r2SCAN+D4 run on As3Cs4PSi2 [Cm] (remark: doubtful: it includes the strain energy of another functional's geometry) finished: energy of mixing from Cs2SiP2 and Cs2SiAs2 in the Ibam structure = 1.000 meV/atom